Calculated properties

Formula; Space group; Method; Result
In2GaSb3 (indium gallium antimonide); P3m1, no. 156; MACE-MPA-0 (machine-learned potential); "Voigt–Reuss–Hill shear modulus 19.46 GPa; E_Hill 50.76 GPa; elastic stiffness c11 74.72 GPa; elastic stiffness c12 29.58 GPa; elastic stiffness c13 24.46 GPa; elastic stiffness c33 82.64 GPa"
Ti-Pd compound Ti2Pd; P4/nmm, no. 129; vdW-DF-cx; N(E) within ~0.2 eV of E_F 1.393 states/eV per atom